Simulation summary

Formula	Symmetry	Method	Remark	Energy of mixing from SrCu2O2 and BaCu2O2 in the I41/amd structure [meV/atom]
BaSrCu4O4	I-4m2	WC	doubtful: it includes the strain energy of another functional's geometry	7.983